Task: estimate the r2SCAN+rVV10 result for WN(0001)/BaBr$_{2}$(001) (remark: this method failed a lab check: work of separation).
Answer: work of separation 0.78 J m-2